Simulation summary

Q: What does SevenNet-l3i5 (machine-learned potential) give for CuZn3O4 (copper zinc oxide) (C2/m)?
A: The ΔEf is -1.1 eV per atom.